First-principles data

unsupported (-111) nanosheet comprising 6 cationic layers of m-HfO2 (P21/c), (2×1) surface supercell, unpassivated, 2 Y_Hf + 1 V_O per 87 Å², dopants in the top cation layer; r2SCAN+rVV10 (remark: not checked against measurements); E_sol (from bixbyite Y2O3, releasing m-HfO2) -0.483 eV per Y; vacuum-level step change ΔΔE_vac (doped minus undoped, dopant side minus opposite side) -0.54 eV